At the r2SCAN+rVV10 level, the band of the O-H stretch of hydrogen-bonded OH bonded to Si (the higher in wavenumber of 2 such; 7 modes per cell) on α-quartz SiO2(0001) with 9.7 geminal silanols per nm² (1.4 nm² cell) (remark: such values missed their lab check in r2SCAN+rVV10; rough for a hydrogen-bonded group) shows a fundamental frequency in the Morse oscillator model of 3344 cm^-1.

At the transition-state theory on r2SCAN+rVV10 level, the reaction Ge-H* + SiH2Cl2 → Ge-SiH2Cl* + HCl on Ge(100)-(2×1), with one H on each dimer atom (1.28 nm² cell, gas at 10 Pa) (remark: this method missed its lab check on sticking probabilities; with estimated vibrations) shows a log10 of the pre-exponential factor for the reaction from the adsorbed state in s⁻¹ at 250 °C of 12.3 and a log10 of the surface reaction rate constant relative to the adsorbed state, k in s⁻¹, T = 250 °C of -3.4.

At the PBEsol on HSE06 geometries level, interstitial H (charge -1; 3.7 Å into the amorphous SiO2 from the interface at the N face (000-1) of GaN; nearest its centre are H at 0.0 Å, Ga at 1.5 Å and O at 2.8 Å) in a stack of SiO2/GaN stack with interfaces on the polar GaN faces (remark: atoms' shifts narrowly missed their lab check; one small model of the interface) shows an initial-state O 1s core-electron binding energy shift (ΔCEBE) induced by the defect on one atom lying 3.1 Å from its centre, the higher in value of 2 classes at that radius of -0.20 eV, a change in initial-state Si 2p binding energy caused by the defect at one atom 3.2 Å from its centre of -0.16 eV, a change in initial-state O 1s binding energy caused by the defect at one atom 3.5 Å from its centre of -0.16 eV, a change in initial-state O 1s binding energy caused by the defect at one atom 3.6 Å from its centre of -0.26 eV, a change in initial-state Si 2p binding energy caused by the defect at one atom 3.7 Å from its centre of -0.57 eV and a change in initial-state O 1s binding energy caused by the defect at one atom 3.9 Å from its centre of -0.12 eV.

According to rev-vdW-DF2, Al(CH2CHCH2)(CH3)2 on the Al/Ni-terminated (110) surface of NiAl (remark: this method missed its lab check) has an E_ads (negative if bound) of -1.36 eV and a formation energy (reference species: Al(s), CH4(g), H2(g)) of 3.25 eV.

At the r2SCAN ΔSCF on r2SCAN+rVV10 geometries level, a surface Co atom (bonded to 9 Co, and to O of the adsorbate; 0.2 Å above the adsorbate-free surface's top heavy atom) beside intact adsorbed MeOH on clean Co(0001) surface (surface coverage 1.19 nm⁻²) (remark: about the mean of a spin-split line) shows a binding energy offset of the cobalt 2p3/2 photoemission peak from the substrate's own peak of -0.10 eV, a Co 2p3/2 CLS in the initial-state approximation, relative to the substrate peak of -0.16 eV and a relaxation contribution to the Co 2p3/2 chemical shift with respect to the substrate peak of 0.06 eV.

At the BEEF-vdW on rescaled rev-vdW-DF2 geometries level, one I atom replacing one Si atom 1.9 Å under the Si-terminated (10-12) face of NbSi2 (remark: the same calculation in rev-vdW-DF2 missed its lab check on pure metals; metastable, as a structure with a displaced host atom lies over 1 eV lower) shows an E_sub (I from HI(g) − ½H2(g), Si to Si(s)) of 2.73 eV and an E_seg (vs. equivalent site 4.1 Å deep, negative when this site is preferred) of -0.64 eV.

According to r2SCAN with spin–orbit coupling + Boltzmann transport with a constant mean free path, LaNi4B [P6/mmm] (r2SCAN structure) (remark: the same calculation in r2SCAN missed its lab check; so anisotropic that a polycrystal's value can lie far from the mean) has a single-band carrier concentration at 295 K from the absolute value of the mean R_H of 2.22 ×10²² cm⁻³ and a μ_H/λ at 295 K (mean free path λ in nm) of 1.67 cm² V⁻¹ s⁻¹.

According to HISS, the F_O defect in amorphous InGaZnO4 with a low mass density of 4.75 g cm⁻³ (in place of an O atom that had three In neighbors at 2.11, 2.14 and 2.26 Å, Fermi level at the bottom of the conduction band, with 1/2 F2 and 1/2 O2 as references) (remark: a learned potential made the glass; not checked against measurements; one site in one model) has an E_f (q = +1) of -1.03 eV and an E_f (q = -1) of -0.46 eV.

At the r2SCAN meta-GGA level, the Te vacancy at the intrinsic stacking fault on (111) in CdTe [F-43m] (q = 0) shows a ΔV_rel at a site remote from the fault plane of -23.8 Å^3.

According to DD-PBE0, vacant O site in amorphous In–Ga–Zn oxide (In:Ga:Zn = 1:4:1) (sample #7 (174 atoms), Fermi level at the CBM, relative to ½O2) (remark: a learned potential made the glass; not checked against measurements) has a formation energy of the most stable site plus percolation barrier for migration, charge +2 of 5.64 eV.

At the DD-PBE0 on HSE06 geometries level, C on O's site next to a vacancy of O in bixbyite In2O3 [Ia-3] (charge +1, spin 1/2, about C1 symmetry, nucleus: In with 5 O at 2.12 to 2.23 Å and 1 C at 2.45 Å, 2.45 Å from the atom with the most spin) (remark: this charge is never the stable one) shows a ¹¹⁵In nuclear quadrupole coupling constant of 82.8 MHz and a N↑ − N↓ in the atom's Voronoi cell of 0.057 electrons.

According to HSE06 hybrid DFT, nitrogen incorporated in place of oxygen in an amorphous oxide of In, Ga and Zn in the atomic ratio 3:1:1 (O position, pre-defect bond distances (Å): 1.86 (Ga), 2.06 (Zn), 2.34 (In), 2.48 (In), E_C − E_F = 0, ref. ½N2 and ½O2) (remark: a learned potential made the glass; not checked against measurements, and a related check on crystals missed; one site in one model) has an E_f (q = +1) of 4.68 eV and an E_f (q = -1) of 4.09 eV.

At the RPBE ΔSCF on r2SCAN+rVV10 geometries level, a C atom (bonded to H and 2 C) of intact adsorbed benzene on bare (010) surface of NiSi (space group Pnma, b < a and b < c) (surface coverage 0.89 nm⁻²) (remark: not checked against measurements; the thin slab distorts; the surface is metastable, as it has a lower form) shows a core-level C 1s binding-energy shift (relative to C bonded to H and 2 C in gaseous C6H6, after adding the adsorbate-free surface's work function) of -1.67 eV.

According to BEEF-vdW on rescaled rev-vdW-DF2 geometries, one In atom replacing one Al atom 5.3 Å under the Al-terminated (110) face of Al3Ta (remark: the same calculation in rev-vdW-DF2 missed its lab check on pure metals) has a reaction energy of In-for-Al substitution by InH3 gas, with 3/2 H2(g) and solid Al as by-products of -0.74 eV.

At the ωB97M-V//ωB97X-D3(BJ) level, electron ionization of gaseous Ga(NH2)2 with neutral loss of Ga(NH2) to leave NH2⁺ and 2 free electrons (remark: not checked against measurements) shows a thermochemical reaction threshold ΔE(0 K) of 12.67 eV.

At the r2SCAN-D4//ωB97X-D3(BJ) level, the gas-phase dissociative electron attachment e⁻ + Ru(EtCp)Me(CO)2 → RuMe(CO)2⁻ + EtCp (remark: not checked against measurements) shows a thermochemical reaction threshold ΔE(0 K) of 2.06 eV.

According to DFT (PBEsol), the band of the bend of SiH bonded to Ge and two Si (mixed with the bend of SiH bonded to three Si; 3 modes per cell) at the reacting site before the step SiH2Cl2(g) → SiHCl2* + H* (at two bonded surface atoms (bare Ge and bare Ge)) on otherwise H-covered Si(110) (1.3 nm² cell) has an intensity-weighted harmonic frequency ΣI_iω_i/ΣI_i of 590 cm^-1.

According to ωB97M-V//ωB97X-D3(BJ), the gas-phase dissociative electron attachment e⁻ + SiCl2(SMe) → SiCl2⁻ + SMe (remark: not checked against measurements) has a thermochemical reaction threshold ΔE(0 K) of 0.69 eV.

At the r2SCAN+rVV10//rev-vdW-DF2 level, C2H5(a) → CH3CH(a) + H(a) on the Rh(111) facet (remark: the same calculation in rev-vdW-DF2 missed its lab check; the slab's lower magnetic state isn't used) shows an activation energy from the adsorbed reactant of 0.25 eV.

According to ωB97M-V//ωB97X-D3(BJ), gaseous GeCl2(C2H4) (name: dichloro(ethylene)germanium) has a positive-ion energy change on relaxing from the neutral's geometry of -0.67 eV and a change in anion energy upon geometry optimization from the neutral structure of -0.89 eV.

At the r2SCAN on r2SCAN+rVV10 geometries level, a C atom (in C2H7N, which has no bond to the surface; bonded to 3 H and N; one of 2 alike) of reacted Sn(NMe2)4 (split into C6H20N3Sn (with H2 from the slab, with no bond to the surface) and C2H7N (with H from the slab, with no bond to the surface)) on O-terminated TiN(111) (1 ML of O on the sites of the next N layer, with H on one third of the O atoms) (surface coverage 1.08 nm⁻²) (remark: an idealized termination; other products may be lower; the hole is probably overscreened in this small cell) shows a Q_Bader of C (final state, incl. core-hole charge) of -0.79 e and a Bader electrons gained by the adsorbate upon core-hole creation (overestimates the charge transfer) of 0.32.

At the HSE06 on r2SCAN geometries level, an O atom (bonded to 2 In and 1 Ga; 3.49 Å from the defect) at interstitial H (charge -1; as H on metal; nearest metals Ga at 1.5 Å, Ga at 2.8 Å, Ga at 3.1 Å, Ga at 3.3 Å and In at 3.4 Å) in amorphous In-Ga oxide (In:Ga = 1:5) (remark: such values missed their lab check; a learned potential made the glass; usually not the lowest form at this charge) shows a ¹⁷O NMR quadrupolar coupling parameter C_Q of 3.46 MHz.

At the r2SCAN+rVV10//rev-vdW-DF2 level, the elementary step HCOOH* + * → HCO* + OH* on Mo(321) (remark: not checked against measurements) shows a ΔE_rxn (species adsorbed separately) of -1.98 eV.

At the rev-vdW-DF2 level, the reaction Cu(hfac)* → Cu(CF3C(O)CC(CF3)O)* + H* on Al-terminated θ-CuAl2(001) (hfac: hexafluoroacetylacetonate) (remark: this method puts whole depositions too far uphill) shows a ΔE_rxn (species adsorbed separately) of 0.97 eV.

According to rev-vdW-DF2, a single Cl adatom on bare β-Mo2N(001) has a minimum adatom–Mo distance at the TS of the lowest-barrier hop of 2.37 Å, a z_TS − z_top(clean) for the lowest-barrier hop of 2.16 Å, a net Bader charge at the saddle point of the lowest-energy hopping path of -0.60 e and a magnitude of the Hirshfeld atomic spin population N↑ − N↓ of the adatom at the easiest hop's saddle point of 0.00 μ_B.

According to RPBE//rev-vdW-DF2, SiIN(C(CH3)(NCH3))(CH3)_ads → SiN(C(CH3)(NCH3))(CH3)_ads + I_ads on IrSi(011) (Si termination, b < a < c) (remark: not checked against measurements) has a ΔE_rxn (species adsorbed separately) of -0.42 eV.

At the PBE0-D3(BJ) level, the gas-phase reaction HCHO → CO + H2 (remark: the same calculation in ωB97M-V missed its lab check on main-group barriers) shows an enthalpy of activation at 298 K for a single step of 336.5 kJ mol⁻¹ and a ΔS‡ at 298 K and 1 bar for one step of 8 J/(mol K).

At the HSE06 hybrid DFT level, the (W_Hf + V_Hf) complex in baddeleyite-type HfO2 (lowest-energy configuration for each charge state) (remark: the supercell may bias an open shell's anisotropy; it may have changed its form; not checked against measurements) shows a (-2/-3) charge transition level above the VBM at -2% biaxial strain in the (001) plane of 4.117 eV.

According to RPBE ΔSCF on r2SCAN+rVV10 geometries, a surface Ru atom (bonded to 6 Al and 4 Ru, and to C of the adsorbate; 0.1 Å above the adsorbate-free surface's top heavy atom; one of 2 alike) beside reacted CF2 (split into CF (on Ru) and F (on Al)) on clean RuAl(110) (surface coverage 1.00 nm⁻²) (remark: its lab check passed, but had no case like this; its calibration, in a metal, may not carry over; other products may be lower) has a binding energy of the Ru 3d5/2 photoemission line (zero at the Fermi level, calibrated using one measured line) of 279.13 eV.

According to r2SCAN-D4/SMD//B3LYP-D4, ethylenediamine-assisted hydrolysis of the Si–N bond in the silicon nitride cluster model SiF3-NHSiH3 in aqueous solution (associative pathway, 3 additional explicit waters, etchant concentration 1 mol/L) (remark: this method missed its lab check) has a relative Gibbs energy of intermediate 4 (adduct, 25 °C, separated reactants taken as zero) of -25.3 kJ mol⁻¹ and a Gibbs free energy of the product complex relative to the separated reactants at 25 °C of -78.5 kJ mol⁻¹.

According to r2SCAN meta-GGA, β-Ga2O3:Sc (C2/m, [Sc] = 6.3×10²⁰ cm⁻³, on 1.67% of Ga sites) (periodic array of neutral dopants, site beside 6 O, at the undoped r2SCAN lattice, site symmetry m) (remark: not checked against measurements) has a mean radius R_1 of the first coordination shell of Sc of 2.095 Å, a minimum nearest-neighbour distance of Sc of 2.028 Å, a max. Sc NN distance of 2.174 Å, a shift of Sc away from its nominal lattice site of 0.05 Å and an average nearest-neighbor distance of the replaced atom in the undoped crystal of 1.998 Å.

At the PBE0-D3(BJ)//ωB97X-D3(BJ) level, gaseous PtF6 (name: platinum hexafluoride) (remark: not checked against measurements; includes a large, rough spin-orbit shift) shows a vertical IE of 13.61 eV.